With PBE+D3(BJ), we obtain for trigonal Mo2 Nb2 S5 Se3 in P3m1 (remark: doubtful) a D(E) averaged from about 0.4 eV below to about 0.4 eV above EF of 0.373 states/eV per atom.
With r²SCAN, we obtain for trigonal Al2 C2 Hf3 Ti1 in P-3m1 a D(E) averaged from about 0.4 eV below to about 0.4 eV above EF of 0.310 states/eV per atom.